Simulation summary

With DFT (r2SCAN), we obtain for CsRbZnSn (#11) an elastic constant C46 of 2.1 GPa.
Calculations on ScAl3 (scandium trialuminide) (#194) with DFT (r2SCAN) yield an elastic constant C11 of 178 GPa, an elastic constant C12 of 45.1 GPa, an elastic constant C13 of 46.1 GPa, an elastic constant C33 of 202 GPa and an elastic constant C44 of 82.6 GPa.
With r2SCAN+rVV10, we obtain for MnGa2Se4 (manganese gallium selenide) (#111) an elastic constant C11 of 69.1 GPa, an elastic constant C12 of 48.3 GPa, an elastic constant C13 of 31.5 GPa, an elastic constant C33 of 60.5 GPa, an elastic constant C44 of 25.5 GPa and an elastic constant C66 of 44.0 GPa.
With DFT (r2SCAN), we obtain for ordered Ge0.5Si0.5O2 (#82) an elastic constant C11 of 73.3 GPa, an elastic constant C12 of -19.1 GPa, an elastic constant C13 of 22.1 GPa, an elastic constant C33 of 70.6 GPa, an elastic constant C44 of 23.1 GPa and an elastic constant C66 of 24.2 GPa.